First-principles data

Compound, Functional, Remark, std. dev. of the charge-state transition level ε(+1/-1) over sites [eV], "Site-to-site standard deviation of the +1/-1 thermodynamic transition level, allowing any energy-lowering hop in each charge state [eV]"
an O vacancy holding one H in amorphous In-Ga-Sn oxide (In:Ga:Sn = 4:1:1), DD-PBE0, "a learned potential made the glass; not checked against measurements; some of its traps are shallow in r2SCAN, and may ionise in a larger cell; leaves out sites that trap nothing; at some sites another trap is over 1 eV lower", 0.28, 0.41